DFT results

SnGe2Te3 (P3m1)
functional: SevenNet-l3i5 (machine-learned potential)
wavenumber of the lowest-lying optical phonon at the Brillouin zone centre (negative if imaginary): 40.22 1/cm